{"formula": "hydroxyl-terminated alpha-Al2O3(1-102) with 4.1 terminal and 4.1 bridging OH groups per square nanometer", "case": "surface Al atom (bonded to 6 O; 1.5 Å below the surface's top heavy atom; one of 5 alike)", "xc": "r²SCAN ΔSCF on r²SCAN+rVV10 geometries", "remark": "its calibration, in a metal, may not carry over", "Al 2p3/2 BE (vs. E_vac, one-point calibration to experiment) [eV]": 79.19}